Calculated properties

Compound, Space group, Case, Method, Remark, Result
tetragonal Co3 Cu1, P4/mmm, "(110) facet, film 3.5 angstroms in thickness", PBEsol, -, work function 4.83 eV
orthorhombic Ga3 N1 P2, Imm2, "arsenic substituting for phosphorus, 1 of 10 replaced", r2SCAN, -, a-axis lattice constant 3.642 Å; lattice parameter b 10.98 Å; lattice constant c 5.107 Å; mean distance between the dopant and its 4 nearest neighbours 2.399 Å; change in cell volume per atom 0.792 %
α-GeSe, -, "bromine substituting for selenium, 1 of 16 replaced", rMS-RPBEl, doubtful: it includes the strain energy of another functional's geometry, substitutional energy 0.74 eV
TaPt3S4Se4, P3m1, "neutral Pt vacancy (site 1 of 3), 36-atom cell", rVV10, -, density of electronic states g(E) within roughly 0.4 eV on either side of the Fermi level 0.480 states/eV per atom